With HSE06-D3(BJ)//r2SCAN+rVV10, we obtain for the etch step *Zr + *OH + HF(g) + HF(g) → *Zr-F + HF(g) + H2O(g) (HF turning OH into H2O, with a second HF as the proton's relay) on hydroxylated monoclinic ZrO$_2$(001) slab with 7.5 bridging OH per square nanometre (1.07 nm² surface cell) (remark: not checked against measurements; a better way to the gas may need less; no saddle was found; the barrier from the intact adsorbed state is unknown) an overall activation barrier including desorption (largest uphill energy difference from any state to a later one) of 1.83 eV. Calculations on the reaction O-H* + MnCp2 → O-Mn(C5H5)* + CpH (first ligand exchange) on hydroxylated α-Al2O3(0001), with 15.3 bridging OH per nm² (1.37 nm² cell) with RPBE//r2SCAN+rVV10 (remark: r2SCAN+rVV10 missed its lab check on barriers; a higher saddle may lie on the way; a spin crossing wasn't calculated; the path ends above the lowest product, and the step's own rise may be far lower; the saddle covers only a later part of the step) yield an overall barrier height, largest energy difference between any state and a later, higher one, counting desorption of 1.82 eV. Calculations on Cl diffusing outward at the Rh(110) surface (Cl at 1.6 atoms/nm², initial state the most stable site 2.15–4.3 Å beneath the surface, final state the most stable surface site) with BEEF-vdW on rescaled rev-vdW-DF2 geometries (remark: not checked against measurements; metastable, as a structure with a displaced host atom lies over 1 eV lower; a lower route may have been missed) yield a ZPE-uncorrected overall barrier of 0.22 eV. Calculations on O diffusing outward at the Cu(100) surface (surface coverage of 5.1 O atoms per nm², 3 per supercell, most weakly adsorbed atom going from its most favorable site no deeper than 2.15 Å to its most favorable surface site, the rest left on the surface) with RPBE on rescaled rev-vdW-DF2 geometries (remark: not checked against measurements) yield a ZPE-uncorrected overall barrier of 0.38 eV.